Calculated properties

formula & symmetry & functional & remark & energy of formation [eV/atom] \\
\hline
Al3As2Bi & Imm2 & PBEsol & - & -0.22 \\
LuScTiCo3 & C2/m, monoclinic & r2SCAN & doubtful & -0.31 \\
Sr2RuZnO6 & I4/m, tetragonal & optB86b-vdW & doubtful: it includes the strain energy of another functional's geometry & -2.10 \\
Sr2Ga2Al & Immm, orthorhombic & HSE06 & - & -0.34 \\
CaTiTeO6 & P312, trigonal & RPA@r²SCAN & - & -2.43 \\
Mg4Co3PtSb4 & P-43m, cubic & r²SCAN+rVV10 & doubtful: it includes the strain energy of another functional's geometry & -0.29 \\
AlGaSe3 & Cc, monoclinic & HSE06 & - & -0.85 \\
Ga2Al2S2TeSe3 & P1, triclinic & PBEsol & - & -0.68 \\
K4PdPtH4 & Cmmm, orthorhombic & LDA & doubtful: it includes the strain energy of another functional's geometry & -0.33 \\
Ca3HgZn2Te6 & P3m1, trigonal & PBEsol & - & -0.76 \\
Cd2MnI6 & P-31m, trigonal & optB86b-vdW & doubtful: it includes the strain energy of another functional's geometry & -0.83 \\
GaAl2As2Bi & Cm, monoclinic & rev-vdW-DF2 & - & -0.22 \\
NaSr2RbCl6 & R3, rhombohedral & PBEsol & - & -2.28 \\
ZrVCu & Imma & PBEsol & - & -0.01 \\
ZnAl2SnBi4 & I-42m & HSE06 & - & 0.00 \\
Rb2YSbTe4 & P2/m, monoclinic & LDA & doubtful: it includes the strain energy of another functional's geometry & -0.95 \\